{"formula": "TaNbC2", "sg": "P-6m2", "xc": "PET-OMat-S (machine-learned potential)", "elastic modulus C44 [GPa]": 55.95}
{"formula": "Pd2NCl", "sg": "No. 115", "case": "lattice fixed to that of Pt2NCl", "xc": "DFT (LDA)", "elastic modulus C44 [GPa]": 5.67, "νH": 0.420, "vL (polycrystal) [km/s]": 4.598, "S-wave velocity of the polycrystalline material [km/s]": 1.712, "θD^el [K]": 236.4}